{"formula": "rhombohedral calcium hafnium oxide", "sg": "R3c, rhombohedral", "xc": "r2SCAN meta-GGA", "r2SCAN Boltzmann-transport lattice thermal conductivity κ_l along the best-conducting direction at room temperature [W m-1 K-1]": 8.46}
{"formula": "orthorhombic Ac2 O2 Te5", "sg": "Cmcm, orthorhombic", "xc": "r2SCAN meta-GGA", "transparency bandwidth above the lowest plasmon energy [eV]": 0.18, "hyperbolic bandwidth [eV]": 3.09, "C*_ab": 2, "L*": 87, "a* value": -1, "b* value": 2}
{"formula": "tetragonal Mg1 P2 Sn1", "sg": "P-4m2, tetragonal", "xc": "a fit to the RPA's screening (on r2SCAN's bands)", "screening wave vector [Å⁻¹]": 1.17}
{"formula": "tetragonal Cr1 Li1 Mn1 O4", "sg": "P4_122, tetragonal", "case": "double counting: following, bands: r2scan, kelvin: 600, wavelength: 633", "xc": "r2SCAN+DMFT at 600 K with no U on the anions", "E_g (paramagnetic, DMFT optics) [eV]": 1.9, "DMFT-calculated reflectivity R at λ = 633 nm [%]": 19, "DMFT absorption coefficient at 633 nm [per μm]": 0.8, "optical absorption edge of the insulator at α = 5 μm⁻¹ from dynamical mean-field theory [eV]": 2.3, "α_sol (200 nm film, DMFT) [%]": 25}
{"formula": "tetragonal Be1 O2 Zn1", "sg": "I-42d, tetragonal", "case": "temperature: 300", "xc": "r2SCAN meta-GGA", "r2SCAN Boltzmann-transport lattice thermal conductivity κ_l along the best-conducting direction at room temperature [W m-1 K-1]": 28.39, "direction-averaged phonon thermal conductivity of the isotopically pure crystal at room temperature from the Boltzmann transport equation with r2SCAN [W m-1 K-1]": 28.28, "four-phonon contribution to the total scattering rate of heat-carrying phonons at room temperature (BTE, r2SCAN) [%]": 4.3, "r2SCAN BTE mean free path Λ_50 at 50% thermal conductivity accumulation at room temperature [nm]": 165.3, "κ_L along a at room temperature (BTE, r2SCAN) [W m-1 K-1]": 28.39, "lattice thermal cond. κ_latt ∥ b (T = 300 K, r2SCAN, Boltzmann eq.) [W m-1 K-1]": 28.39}
{"formula": "monoclinic Al14 Ge1 Ta2 Zn3", "sg": "P2_1/m, monoclinic", "xc": "r2SCAN, for the best-conducting or the mean polarisation", "lowest plasmon energy for the most conductive or the average polarisation [eV]": 16.77}
{"formula": "orthorhombic Os1 Sm3", "sg": "Pnma, orthorhombic", "xc": "r2SCAN with the coupling to phonons", "γ (r2SCAN) [mJ/(mol K²)]": 8.62}
{"formula": "trigonal Al1 As1 Ge2 Si2(11-20) surface", "sg": "P3m1, trigonal", "xc": "r2SCAN meta-GGA", "γ_surf [J/m²]": 1.2}